When LiCu₂O₃ (space group Immm) is calculated with r2SCAN+U+rVV10, the net moment is 0.00 μB/atom.
When Mg₇Sn₂Sb₂ (space group R-3m) is calculated with r2SCAN+rVV10, the shear modulus is 24 GPa and the Young's modulus is 62 GPa.
We ran r2SCAN+rVV10 on Sn₂SbTe₂ (space group R3m) and found that its energy of formation is -0.21 eV/atom.
When CdInGeAsSeCl2 (space group P3m1) is calculated with DFT-r2SCAN, the net moment is 0.00 μB/atom.